With LAK on r²SCAN geometries, we obtain for the 96 O atoms in non-crystalline InGaZnO<sub>4</sub> formed by cooling at 270 kelvin per picosecond (defect-free, melt-quenched sample 8) (remark: such values missed their lab check; a learned potential made the glass) a mean size of the quadrupole coupling C_Q of ¹⁷O (over all) of 3.55 MHz, a mean size of the quadrupole coupling C_Q of ¹⁷O (over the 53 bonded to 3 metals) of 4.30 MHz and a mean size of the quadrupole coupling C_Q of ¹⁷O (over the 42 bonded to 4 metals) of 2.60 MHz.